a C dangling bond (backed by three Si) near the interface of SiO2 on the polar faces of 4H-SiC, 0.8 Å into the 4H-SiC from interface 2, the C face, (000-1), of 4H-SiC against SiO2, total charge 0, reaction: C• + H2S → C-SH + H by HISS + transition-state theory with a kT/h prefactor (remark: one path at one site in one model; the bonds that change differ from those named; not checked against measurements) -> base-10 logarithm of the zero-point-corrected forward rate in s⁻¹ at 125 °C -14.0, base-10 logarithm of the zero-point-corrected forward rate in s⁻¹ at 400 °C -2.8
oxygen vacancy near the a-SiO₂/β-Ga₂O₃(2̄01) interface, 2.9 Å into the β-Ga2O3 from interface 1, total charge 0, reaction: the O vacancy + H2 → 2 H on its cations by r2SCAN+rVV10 + transition-state theory with a kT/h prefactor (remark: one path at one site in one model; not checked against measurements) -> base-10 logarithm of the zero-point-corrected forward rate in s⁻¹ at 125 °C 8.6, base-10 logarithm of the zero-point-corrected forward rate in s⁻¹ at 400 °C 10.6, log10(k_rev/s⁻¹) with zero-point energy correction at 125 °C -4.3, log10(k_rev/s⁻¹) with zero-point energy correction at 400 °C 3.0